When Mg₄LaGa₃ (space group P4/mmm, no. 123) is calculated with PET-OMat-S (machine-learned potential), the bulk modulus B is 50 GPa.
When Ta₂PdS₆ (space group C2/m, no. 12) (+2% biaxial strain in the (100) plane) is calculated with N12, the D(E) averaged from about 0.2 eV below to about 0.2 eV above EF is 0.080 states/eV per atom.
When HfZrPtS₆ (space group P3m1, no. 156) is calculated with rev-vdW-DF2, the orientationally averaged effective hole mass (harmonic average) is 1.019 m₀.
When Ni₃Pt₄Cu (space group P4/mmm, no. 123) (+3% uniaxial strain along [001], other dimensions held) is calculated with r²SCAN, the D(E) averaged from about 0.2 eV below to about 0.2 eV above EF is 0.917 states/eV per atom, the spin polarisation near the Fermi level is -59.44 % and the largest single-site spin moment (m_max) is 1.034 μ_B.
When Zr₆ZnSb₂ (space group P6̄2m, no. 189) (at 1 GPa) is calculated with r²SCAN, the cell length a is 7.682 Å, the unit-cell edge length c is 3.836 Å, the D_calc is 7.253 g/cm3, the ⟨dNN⟩ is 2.858 Å, the d_min(Zr–first shell) is 2.681 Å and the first-shell Zr bond distance (max.) is 3.318 Å.
When Fe₂Pt₇ (space group Fmmm, no. 69) is calculated with SCAN+rVV10, the net spin moment is 1.0 μB/atom.
When YSiO (space group R3̄m, no. 166) is calculated with HSE, the lowest photon energy hν with α ≥ 10 μm⁻¹ is 2.314 eV, the reflectance at 589 nm is 31.97 %, the RI at 589 nm is 3.595, the extinction coefficient at 589 nm is 0.158, the RI at 193 nm is 1.472 and the extinction coefficient at 193 nm is 1.593.
We ran r²SCAN on chromium diarsenide (space group Pnnm, no. 58) (spins parallel) and found that its net spin moment is 0.7 μB/atom.